DFT results

DD-RSH-CAM gives Bi substituting for S (site 1 of 2) in InPS2Se2 (P1) (1 in 12) a calculated width of the largest electronic gap close to EF of 1.872 eV, a calculated HOMO-LUMO gap of 1.872 eV, a cell spin magnetic moment of 1 μB and a maximum local spin moment of 0.424 μB.

HSE06 hybrid DFT gives a Cu substitutional on Rh (Cu(Rh)) in tetragonal NbRhCo2 (P4/mmm, no. 123) (1-in-8 replacement) (remark: doubtful: the cells may differ in a second way, such as a distortion that only some of them made, so their differences needn't come from the stated change) a N(E) within ~0.4 eV of EF of 0.393 states/eV per atom.

DFT (PBEsol) gives the (10-11) surface plane of hcp elemental silver (6.6 Å thick film) a N(E) within ~0.2 eV of EF of 0.304 states/eV per atom.

r2SCAN+rVV10 predicts that Zr substituting for Ti in CaTi2O4 (Cmcm) (1 in 12) has a N(E) within ~0.4 eV of EF of 0.409 states/eV per atom.

DFT (PBEsol) gives a neutral N vacancy (V(N)) (next to 3 Sc and 3 Ti) in rhombohedral Sc3Ti5N8 (R-3m, no. 166) (simulation box of 32 atoms) a N(E) within ~0.4 eV of EF of 0.355 states/eV per atom.

r2SCAN meta-GGA predicts that neutral Fe on the Au site (Fe(Au)) in tetragonal Sc2FeAu (P4/mmm, no. 123) (simulation box of 32 atoms) (remark: doubtful: the cells may be in different spin or electronic states, so their differences needn't come from the stated change) has a N(E) within ~0.4 eV of EF of 0.829 states/eV per atom, a DOS spin polarization near EF of -34.40 %, a cell spin magnetic moment of 10.04 μB and a maximum local spin moment of 2.805 μB.

r2SCAN meta-GGA gives orthorhombic Zr6BiSb2O6 (Fmmm, no. 69) a N(E) within ~0.4 eV of EF of 0.281 states/eV per atom and an alloy formation enthalpy from the I4/mmm parent compounds Zr2BiO2 and Zr2SbO2 of 0.953 meV per atom.

SevenNet-0 (machine-learned potential) gives monoclinic LuScV3O8 (Cm, no. 8) a maximum zone-centre vibrational frequency of the computational cell of 612.2 1/cm.

SevenNet-0 (machine-learned potential) predicts that hexagonal Y3NiGa3Sn2 (P-62m, no. 189) has a formation energy from the elements of -0.6 eV/atom.

r2SCAN+rVV10 gives tetragonal YNbSn (P4/nmm, no. 129) a volume of 24 Å^3/atom.

HSE06 hybrid DFT predicts that the (001) surface plane of tetragonal LaNi4In6 (I-42m, no. 121) (14.2 Å thick film) (remark: doubtful: it includes the strain energy of another functional's geometry) has a specific surface energy of 1.4 J/m2.

HSEsol predicts that the (110) surface plane of cubic LaNiBi (F-43m, no. 216) (7.0 Å thick film) has a calculated E_gap of 0.2 eV.

SevenNet-0 (machine-learned potential) predicts that Sn3O4 (Pbam) (remark: doubtful: it relaxed to a cell whose proportions differ from the given one's by over 8%) has a volume of 17 Å^3/atom.

WC gives Co2Ni3Al5 (C2/m) a N(E) within ~0.4 eV of EF of 0.586 states/eV per atom.

rev-vdW-DF2 gives the (10-10) surface plane of trigonal Ti2Ru3Ga (P-3m1, no. 164) (7.4 Å thick film) a calculated E_gap of 0.0 eV.

MS-B86bl gives a neutral As vacancy (site 2 of 2) in Al3N2As (P3m1) (48-atom cell, from the pure elements) (remark: doubtful: it includes the strain energy of another functional's geometry) a ΔEf of -1.0 eV.